Compound; System; Functional; Shortest Pt-O distance [Å]
single Pt atom on freestanding monolayer 1H-MoTe2 with an O_Te substitutional defect in the upper face; adatom arriving from the upper side, at its relaxed position; r2SCAN+rVV10; 2.42